DFT results

W on In's site next to a vacancy of Ga in InGaZnO4 [P2/m] (Ga and Zn ordered in rows, charge +1, spin 1/2, on the In site with 6 O at a mean 2.19 Å, about C1 symmetry, nucleus: W with 7 O at 1.79 to 2.41 Å, part of the defect, 4.52 Å from the atom with the most spin) was studied in DD-PBE0 on HSE06 geometries (remark: transition-metal guests' couplings missed their lab check; not fully relaxed; the isotropic part lacks core polarization), where its anisotropic ¹⁸³W hyperfine coupling constant b (A∥ = a + 2b) equals -0.03 MHz.
α-quartz SiO2(0001) with 9.7 geminal silanols per nm², after replacing 0.7 OH per nm² by Cl (1.44 nm² cell) was studied in rev-vdW-DF2//r²SCAN+rVV10, where its ΔE_vac vs. the unmodified surface (referenced to the potential deep in the slab) equals -0.01 eV.